First-principles data

We ran DD-RSH-CAM on a Rh dopant on a Sb site in rhombohedral Sb2Te3 (remark: this method missed its lab check) and found that its single stable charge state of the dopant is 0.00 e.